Computed values

PBEsol run on K2CdO2 (potassium cadmium oxide) (space group I4/mmm, No. 139) finished: computed energy band gap = 1.70 eV
sX-LDA run on KHg2InSe4 (potassium mercury indium selenide) (space group I222, No. 23) finished: computed energy band gap = 1.56 eV
r²SCAN+D3(BJ) run on AsSeCl (space group P3m1, No. 156) finished: computed energy band gap = 1.32 eV
HSEsol run on MgCdHgTe3 (magnesium cadmium mercury telluride) (space group Imm2, No. 44) finished: computed energy band gap = 1.34 eV
HSE06 run on Ca3NF3 (space group Pm-3m, No. 221) finished: computed energy band gap = 3.26 eV
HSE06 run on spinel Ti2MgO4, +2% axial strain along [001] at fixed cross-section finished: computed energy band gap = 0.00 eV
DSH run on zinc-blende GaP finished: computed energy band gap = 2.36 eV; vs observed: band gap = 2.27 eV (zincblende, 300 K)
LC-ωPBE run on AlZnSbTe (space group R3m, No. 160) finished: computed energy band gap = 6.38 eV